DFT results

| compound | space group | system | functional | m<sub>h</sub>* (harmonic average over directions) [m_e] |
|---|---|---|---|---|
| GaB<sub>3</sub>N<sub>3</sub>P | Pmm2, #25 | at 8 GPa | GFN1-xTB (tight binding) | 0.619 |